Simulation summary

With r2SCAN, we obtain for Y- and Ta-codoped o-Hf₀.₅Zr₀.₅O₂ (Pca2₁), Y at 12.5% and Ta at 12.5% of the cation sublattice (stress-free boundary conditions, one quasirandom Hf₁₂Zr₁₂Y₄Ta₄O₆₄ simulation cell, whole-cell polarization switching that swaps polar and spacer layers) (remark: not checked against measurements) a ΔE(reversed − initial), same dopant site occupancy of -8.3 meV per formula unit and a c-axis spontaneous polarization, half the polarization change on switching of 50.1 μC/cm2.
Calculations on MoCl5 adsorbed on a full inhibitor layer of acetic acid (bound by AcOH + OH* → C2H3O2* + H2O; 4.1 per nm²) on a-TiO₂ (4.1 OH/nm²) (A = 1.46 nm² per cell) with optB88-vdW//r²SCAN+rVV10 (remark: not checked against measurements; one patch of a glass that a learned potential made) yield an adsorption energy for molecular (undissociated) adsorption, negative if favorable of -1.11 eV.
Calculations on As substituting for Si at the Σ5 (210)[001] symmetric tilt grain boundary in diamond-cubic Si (charge state 0, one solute atom per 0.99 nm²) with PBEsol (remark: not checked against measurements; a carrier is delocalized, so it depends on the cell's size) yield an E_seg at the most favorable segregation site, relative to a substitutional site in bulk Si (negative if bound) of -0.09 eV.
With optB88-vdW on rev-vdW-DF2 geometries, we obtain for an ordered monolayer of the phosphonic acid C12H27O3P (R-PO(OH)2 → RPO3H* + ½ H2, R = dodecyl) on adsorbate-free W(110) surface (Γ = 4.04 molecules nm⁻², 2/cell) (remark: not checked against measurements; noisy by about 0.05 eV) a Φ_bare of 5.07 eV.
With transition-state theory on ωB97M-V//r²SCAN+rVV10, we obtain for bis(ethylcyclopentadienyl)ruthenium adsorbed on a full inhibitor layer of bis(dimethylamino)dimethylsilane (bound by SiMe2(NMe2)2 + H* → SiC4H12N* + C2H7N; 3.1 per nm²) on a-Ta₂O₅ (4.7 OH/nm²) (1.27 nm² surface unit cell, gas-phase pressure of 10 Pa) (remark: not checked against measurements; one patch of a glass that a learned potential made; the slab has a lower form; with estimated vibrations) a log10(θ) at adsorption-desorption equilibrium for the intact molecule, 250 °C, reactions ignored of -8.0.
Calculations on W at the Si position (W_Si) in 3C-SiC [F4̄3m] (lowest-energy configuration for each charge state) with r2SCAN (remark: not checked against measurements) yield a (2+/+) thermodynamic transition level above the valence band edge of 0.80 eV, a dε(+2/+1)/dP, referenced to the VBM of 5 meV/GPa and a d(E_C − E_T)/dp, +2/+1 level of -8 meV/GPa.
Calculations on a Pca2_1 Hf₀.₅Zr₀.₅O₂ (011) slab in vacuum (8 cation layers) (polar along c, Hf and Zr ordered in alternate layers, after adsorption of 3 NH₃ on each face of the 37 Å² cell) with r²SCAN+rVV10 (remark: not checked against measurements) yield an effective coordination number in cation layer 7, counted from the positively polarized surface of 6.6 and an effective coordination number in cation layer 8, counted from the positively polarized surface of 6.7.
Calculations on tetragonal (P42/nmc) ZrO2 with Sc on 6.25% of the cation sites and compensating vacancies on 1.56% of the O sites (clamped to the polar phase's (001) plane at -1% biaxial strain, in its own lowest orientation, one quasi-random Zr30Sc2O63 cell) with LDA (remark: not checked against measurements) yield a mean electronic dielectric constant of 5.53.
Calculations on gaseous TeH(iPr) (name: hydrido(isopropyl)tellurium) with ωB97M-V//ωB97X-D3(BJ) (remark: not checked against measurements; spin-contaminated) yield a VDE of the anionic complex of weakly interacting fragments of 2.12 eV.
Calculations on gaseous ZrCp2⁻ (quartet, anion of: bis(cyclopentadienyl)zirconium) with ωB97M-V//ωB97X-D3(BJ) yield a relative electronic energy of the doublet state (quartet = 0) of 0.31 eV.
With RPBE ΔSCF on r²SCAN+rVV10 geometries, we obtain for an Al atom (bonded to 3 C, and to 3 Mo of the surface) of intact adsorbed AlEt3 on bare Mo(110) slab (coverage 0.89 × 10¹⁴ cm⁻²) (remark: not checked against measurements; at best metastable, as a reacted form is lower) a core-level Al 2p3/2 binding-energy shift (relative to Al bonded to 3 C in gaseous AlEt3, after adding the adsorbate-free surface's work function) of -2.36 eV.
With ωB97M-V//ωB97X-D3(BJ), we obtain for the gas-phase F-loss channel [GaFCl]⁺ → [GaCl]⁺ + F (remark: not checked against measurements) a 0 K dissociation energy of 4.30 eV.
Calculations on Zr at the Hf position neighboring an O vacancy (Zr_Hf–V_O) in monoclinic HfO₂ (defect charge 0, O site with CN = 4, host d(O–Hf) = 2.14–2.25 Å) with r2SCAN (remark: the vacancy's electrons may be shared out unevenly) yield a Q_Hf (Bader, single atom at r = 3.8 Å from the defect centre) of 2.65 e, a Q_O (Bader, single atom at r = 3.8 Å from the defect centre) of -1.30 e and a Q_O (Bader, single atom at r = 4.6 Å from the defect centre) of -1.29 e.
With PBE0-D3(BJ)/SMD//B3LYP-D4, we obtain for the aqueous cleavage of the Ge-Si bond of Ge(OSiH3)(SiH3)2-SiH3 (a cluster model of SiGe under its native oxide) by OH⁻ (3 further explicit waters, etchant at 1 mol/L, associative path) (remark: this method missed its lab check; no saddle was found, so a constrained structure stands in for it) a free energy of the second transition state (Ge–Si bond breaking) relative to the isolated reactants at 25 °C of 107.5 kJ mol⁻¹.
Calculations on the intrinsic stacking fault on (111) in gallium antimonide GaSb [F4̄3m] (ε_zz = +3% (z ∥ plane normal), enthalpy at the corresponding fixed σ_zz) with PBEsol on r²SCAN geometries yield an electron potential-energy step across the fault, towards the cation face of -0.022 eV.
With rev-vdW-DF2, we obtain for the NH₂(ads) layer on TiSi(210) (Si-term., b < c < a) (in-plane cell area 0.97 nm²) (remark: not checked against measurements) an average formation energy per adsorbate at a coverage of 1.0 nm⁻², relative to gas-phase NH₃ and H₂ of -0.73 eV, an average formation energy per adsorbate at a coverage of 4.1 nm⁻², relative to gas-phase NH₃ and H₂ of -0.64 eV, an average formation energy per adsorbate at a coverage of 6.2 nm⁻², relative to gas-phase NH₃ and H₂ of -0.52 eV, an average formation energy per adsorbate at a coverage of 8.2 nm⁻², relative to gas-phase NH₃ and H₂ of -0.47 eV, an average formation energy per adsorbate at a coverage of 12.3 nm⁻², relative to gas-phase NH₃ and H₂ of -0.24 eV and an average formation energy per adsorbate at a coverage of 13.3 nm⁻², relative to gas-phase NH₃ and H₂ of -0.18 eV.